Simulation summary

| crystal | space group | case | theory | remark | isotropic part of the zinc-67 hyperfine coupling [MHz] | Zn-67 anisotropic HFCC A_dip (A∥ = A_iso + 2A_dip) [MHz] |
|---|---|---|---|---|---|---|
| ZnO | - | zinc vacancy adjacent to a copper substitutional on zinc, charge +1, spin 2, about C1 symmetry, nucleus: Zn with 4 O at 1.94 to 2.01 Å, 4.55 Å from the atom with the most spin | PBEsol on HSE06 geometries | the ground state is unsure; sensitive to the k-mesh; the isotropic part lacks core polarization | -3.91 | -0.46 |
| InGaZnO4 | P2/m | indium vacancy, Ga and Zn ordered in rows, charge -2, spin 1/2, on the In site with 6 O at a mean 2.19 Å, about Cs symmetry, nucleus: Zn with 5 O at 1.96 to 2.21 Å, 2.02 Å from the atom with the most spin | PBEsol on HSE06 geometries | the isotropic part lacks core polarization | -20.4 | 4.96 |